DFT results

With LAK on r²SCAN geometries, we obtain for a Zn atom (bonded to 5 O at 1.92 to 2.17 Å) in amorphous In-Ga-Zn-O (In:Ga:Zn = 1:4:1) (defect-free, melt-quenched sample 2) (remark: such values missed their lab check; a learned potential made the glass) a C_Q (e²qQ/h) of ⁶⁷Zn of 19.3 MHz.